DFT results

formula, space group, case, method, ΔE_ads of undissociated N2 at the RPBE level [eV]
Ga2Ba5, "Ibam, No. 72", (211) face, RPBE, -0.93
Fe3Co, P4/mmm, (100) surface, RPBE, -0.31